Within HSE06, the (310) surface of Mg3ZnO4 (space group Pm-3m) (ending in Mg2O2 over MgZnO2, from the bulk band edges) is found to have a CBM depth below vacuum of 1.06 eV.

a (1 0 1)-oriented Si<sub>2</sub>BAs surface (space group I-42d, tetragonal) (a half-occupied layer of Si termination above As, from the bulk band edges) was studied in HSE06, where its CBM depth below vacuum equals 4.52 eV.

Within HSE06, a (0 1 0)-oriented NaLa<sub>2</sub>IrO<sub>6</sub> surface (space group P2<sub>1</sub>/c, monoclinic) (O termination above O and La, from the bulk band edges) is found to have a CBM depth below vacuum of 4.00 eV.

Within HSE06, a (1 1 0)-oriented Ba<sub>2</sub>PtO<sub>3</sub> surface (space group Immm, orthorhombic) (O termination above Ba<sub>2</sub>PtO<sub>2</sub>, from the bulk band edges) is found to have a CBM depth below vacuum of 2.78 eV.

a (11-20)-oriented hexagonal lanthanum orthophosphate surface (a half-occupied layer of O termination above a half-occupied layer of O, a half-occupied layer of La<sub>2</sub>P<sub>2</sub>, a half-occupied layer of O, 2 O, a half-occupied layer of O and LaP, from the bulk band edges) was studied in HSE06, where its CBM depth below vacuum equals 1.36 eV.

a (0 0 1)-oriented BaMg<sub>2</sub>(BO<sub>3</sub>)<sub>2</sub> surface (space group P-1, triclinic) (MgO termination above B, from the bulk band edges) was studied in HSE06, where its CBM depth below vacuum equals 0.79 eV.

a (0 1 0)-oriented C<sub>12</sub>H<sub>8</sub>Ca<sub>2</sub>O<sub>6</sub> surface (space group P2<sub>1</sub>/c, monoclinic) (H termination above HO<sub>2</sub>, from the bulk band edges) was studied in HSE06, where its CBM depth below vacuum equals 2.79 eV.

a (0 0 1)-oriented CuC<sub>4</sub>N<sub>2</sub>H<sub>4</sub>Cl<sub>2</sub> surface (space group C2/m, monoclinic) (Cl termination above 2 H, from the bulk band edges) was studied in HSE06, where its CBM depth below vacuum equals 4.91 eV.